Computed values

Crystal, Space group, Case, Functional, Remark, Bulk modulus B [GPa], observed
Hf2O6SnSr, "P4/mmm, tetragonal", -, SevenNet-0 (machine-learned potential), -, 171, -
diamond cubic Sn, -, -, GFN1-xTB (tight binding), -, 59, bulk modulus 42.5 GPa (semiconducting form)
wurtzite ZnO, P63mc, -, DFT-LDA, -, 158, "bulk modulus 142.6 GPa (zincite, single crystal, 298 K, adiabatic, constant electric field)"
LiBiO3, R-3c, -, MACE-MPA-0 (machine-learned potential), -, 105, -
AlCu2InO4, "P-3m1, trigonal", -, SevenNet-l3i5+D3(BJ) (machine-learned potential), -, 151, -
MgO3Si, "C2/m, monoclinic", -, MACE-MPA-0+D3(BJ) (machine-learned potential), -, 182, "MgO3Si (perovskite, Pnma): bulk modulus 264 GPa (298 K, adiabatic, Brillouin scattering)"
BaHfSe2, R3m, -, MACE-MPA-0 (machine-learned potential), -, 48, -
TaW7, "P-4m2, tetragonal", -, EAM (force field), -, 259, -
Fe2Pd3Pt3, "P-4m2, tetragonal", -, EAM (force field), -, 247, -
hexagonal diamond Si, -, -, GFN1-xTB (tight binding), -, 83, "Si (cubic): bulk modulus 97.8 GPa (single crystal, 293 K, from single-crystal elastic constants)"
Al2CS, "R3m, rhombohedral", -, DFT (PBEsol), -, 98, -
N8Sn3Zr3, "R-3m, rhombohedral", -, DFT (PBEsol), -, 194, -
Br2Li4Se2Sr, "P4/mmm, tetragonal", -, SevenNet-0+D3(BJ) (machine-learned potential), -, 28, -
NiSi6Ti2, "I4/mmm, tetragonal", -, PET-OMat-S (machine-learned potential), -, 128, -
rutile WO2, P42/mnm, -, PBE+D3(BJ), -, 299, -
K2Pb2CS, P3m1, -, SevenNet-l3i5 (machine-learned potential), -, 18, -
ORbSeTi, "Pmm2, orthorhombic", -, SevenNet-0 (machine-learned potential), doubtful: it relaxed to a cell whose proportions differ from the given one's by over 8%, 35, -
InN, "F-43m, cubic", -, DFT (PBEsol), -, 135, "InN (wurtzite, P63mc): bulk modulus 125 GPa (X-ray diffraction)"
1T-PtSe2, -, -, DFT-LDA, -, 78, -
stannite-type Cu2HgSiTe4, -, -, r2SCAN meta-GGA, -, 54, -
C4Ta2TiV5, "P3m1, trigonal", -, SevenNet-l3i5 (machine-learned potential), -, 200, -
Cd3Ni4Si3, "Pm, monoclinic", -, SevenNet-l3i5 (machine-learned potential), -, 100, -
W3ReS6Se2, P3m1, -, GFN1-xTB (tight binding), doubtful: it relaxed to a cell whose proportions differ from the given one's by over 8%, 54, -
Cd3MgS2Se2, "P3m1, trigonal", -, PET-OMAD-S (machine-learned potential), -, 53, -
Co4RuSi10, "R-3m, rhombohedral", -, PET-OMat-S (machine-learned potential), -, 162, -
Li3NbS4, "P-43m, cubic", keeping the Li3CrS4 lattice, PET-OMat-S (machine-learned potential), -, 16, -
ordered AlAs0.5Sb0.5, "P-4m2, tetragonal", keeping the Ga2AsSb lattice, r2SCAN meta-GGA, -, 68, -
bcc Fe, -, -, DFT-LDA, -, 254, bulk modulus 160 GPa (approximate)
Co3Mn, "Pm-3m, cubic", -, SevenNet-0 (machine-learned potential), -, 113, -
Mg5Se6Zn, "R3, rhombohedral", -, SevenNet-l3i5 (machine-learned potential), -, 46, -
FePd, "P-6m2, hexagonal", -, MACE-MPA-0 (machine-learned potential), -, 166, -
cubic O3PbZr, "Pm-3m, cubic", -, DFT (PBE), -, 158, "O3PbZr (orthorhombic (I), Pbam): bulk modulus 154 GPa (Birch-Murnaghan fit with K' fixed at 4, high-pressure X-ray diffraction)"